[r2SCAN] Cu substituting for Al at the (101)[010] symmetric tilt grain boundary in θ-CuAl2, most stable site, one antisite atom per 0.92 nm² (remark: a lower structure of the clean boundary exists): d_min(Cu-Cu) from the antisite atom = 2.48 Å, r_min(Cu-Al), measured from the antisite atom = 2.48 Å, net Bader charge of the antisite Cu = -1.37 e, site volume of the Cu antisite atom by Voronoi analysis = 13.4 Å³
[r2SCAN on r2SCAN+rVV10 geometries] amorphous InGaZnO4 with 6.9 OH per nm², O atom (bonded to C, and to Ga of the surface) of intact adsorbed HCOOH, coverage 0.86 per nm² (remark: one small patch, and a learned potential made the glass; the surface is metastable, as it has a lower form): Bader atomic charge q(O) in the electronic ground state = -1.26 e, final-state partial charge on O from Bader analysis, including the charge of the core hole = -0.72 e, Bader electron gain ΔN of the adsorbate in response to core ionization (overestimates the transferred charge) = 0.23
[ωB97X-D3(BJ)] gaseous MnMe2, name: dimethylmanganese: Mn(center)–C(ligand) distance = 2.085 Å, θ(C–Mn–C) = 180 deg
[HSE06 on r2SCAN geometries] amorphous In2O3, In atom (bonded to 5 O; to 6 O without the defect; 3.84 Å from the defect) at an O vacancy (charge +2; the missing O was bonded to 3 In; nearest metals In at 2.5 Å, In at 2.9 Å, In at 3.2 Å, In at 3.6 Å and In at 3.8 Å) (remark: such values missed their lab check, which had only other elements; a learned potential made the glass; includes a lasting rearrangement of the glass): ¹¹⁵In NQCC (C_Q) = -224 MHz
[HSE06] an O vacancy with added N near the interface of amorphous SiO2 on amorphous InGaZnO4, 2.2 Å into the amorphous InGaZnO4 from interface 1 (remark: one site in one model; includes a wider rearrangement of the stack; not checked against measurements): N binding energy at fixed charge state q = +1 (free-atom reference, positive = bound) = 3.32 eV
[r2SCAN+rVV10] adsorbed HfBr4 on bare Ru(0001), intact molecule, surface coverage 0.99 nm^-2: surface preparation energy (distortion to the adsorption geometry) = 0.28 eV, adsorbate deformation energy = 3.41 eV, interaction energy (E_int) of the distorted fragments, adsorbate and surface = -7.41 eV, nonlocal dispersion contribution to the adsorption energy = -1.07 eV, zero-point energy change upon adsorption (ΔZPE) = 0.01 eV, maximum harmonic frequency of the adsorbate = 235 cm^-1
[RPBE ΔSCF on r2SCAN+rVV10 geometries] Mo(110)-(2×1)-O (θ = 1/2, 3-fold hollow sites), N atom (in C6H16NSi; bonded to 2 C and Si) of reacted SiH3(NiPr2) (split into C6H16NSi (on O) and H (on Mo)), adsorbed at a surface density of 0.89 × 10¹⁴ per cm² (remark: its lab check passed, but had no case like this; other products may be lower; the hole is probably overscreened in this small cell): N 1s BE (vs. EF, one-point calibration to experiment) = 398.41 eV
[r2SCAN on r2SCAN+rVV10 geometries] GaN(0001), with OH on three in four of the top Ga atoms and H2O on the rest, Mo atom (in ClMoO2; bonded to 2 O and Cl, and to 3 O of the surface) of the adsorbed product of the step O-H* + MoO2Cl2 → O-MoO2Cl* + HCl, coverage 0.95 per nm² (remark: the slab has an unscreened polarization field; the surface is metastable, as it has a lower form; the product may have lower forms; less sure, as electrons probably drifted into a level that the hole pulls down): final-state partial charge on Mo from Bader analysis, including the charge of the core hole = 2.38 e, Bader electron gain ΔN of the adsorbate in response to core ionization (overestimates the transferred charge) = 0.49